Calculated properties

FeB-type YPt; r2SCAN (remark: another defect is cheaper); energy of the cheapest swap of two unlike atoms: 5.69 eV
Mn₂RhTe₆ [P2₁/c, no. 14], elements: metals; r2SCAN; energy of the cheapest swap of two unlike atoms: -0.08 eV
ScIn [P4/mmm, no. 123]; r2SCAN; energy of the cheapest swap of two unlike atoms: 1.98 eV
TaMn2 [P63/mmc]; r2SCAN; energy of the cheapest swap of two unlike atoms: 0.95 eV
In₂GeSe [I-42d, no. 122]; r2SCAN+rVV10; energy of the cheapest swap of two unlike atoms: 1.50 eV
Mo₃Mn₃B₈ [Pmm2, no. 25]; r2SCAN; energy of the cheapest swap of two unlike atoms: 0.34 eV
CaCu12 [I4/mmm]; r2SCAN; energy of the cheapest swap of two unlike atoms: 2.42 eV
copper aluminum telluride (CuAlTe₂) [I-42d, no. 122]; r2SCAN; energy of the cheapest swap of two unlike atoms: 0.98 eV